Calculated properties

tetragonal Cl4Cs2I2Ti (I4/mmm, tetragonal) by r2SCAN+rVV10 -> average electron effective mass 3.30 mₑ
Sr3Ti2RuO9 (P-3m1) by r²SCAN -> J_s 0.13 T, spin polarization of the density of states at the Fermi level -100 %
C16H40CuN14 (I4/m) by r2SCAN+rVV10 -> EFG tensor eigenvalue V_zz for Cu -2.41 ×10²¹ V/m², electric field gradient asymmetry η at the copper nucleus 0.00, unsigned quadrupole coupling constant (QCC) of Cu 12.8 MHz, highest zero-field quadrupole resonance frequency of the Cu nuclei 6.42 MHz
NaCN2H (Pbcm) by r2SCAN shifted to the HSE06 gap -> long-wavelength limit of the optical refractive index n_∞ 1.66, high-frequency relative permittivity 2.75, n(589 nm) 1.68, optical anisotropy Δn in the long-wavelength limit 0.470, birefringence (λ = 589 nm) 0.500, Abbe value 41